Simulation summary

[rev-vdW-DF2 on r2SCAN+rVV10 geometries] single Cu atom on freestanding 1H-MoS2 monolayer with an S divacancy formed by removing the top and bottom S atoms of one column (remark: not checked against measurements): permeation barrier across the sheet, referenced to the landing site = 3.05 eV
[rev-vdW-DF2 on r2SCAN+rVV10 geometries] lone In atom on a free-standing graphene membrane with a divacancy, 4 of its perimeter carbon atoms being replaced by O (remark: not checked against measurements): permeation barrier across the sheet, referenced to the landing site = 2.98 eV
[r2SCAN+rVV10] single Ni atom on freestanding 1H-MoSe2 monolayer with an Se divacancy formed by removing the top and bottom Se atoms of one column (remark: not checked against measurements; the top is a crossing of two electronic states): permeation barrier across the sheet, referenced to the landing site = 1.36 eV
[rev-vdW-DF2 on r2SCAN+rVV10 geometries] single Co atom on freestanding h-BN monolayer with a 21.8° tilt grain boundary of pentagon-heptagon (5-7) pairs containing N-N bonds (remark: not checked against measurements; the highest hop lies on one face, not in the crossing): Ea for penetration of the sheet from above, from the landing site = 1.01 eV, through-layer migration barrier for an atom landing on the lower face, relative to its landing site = 2.25 eV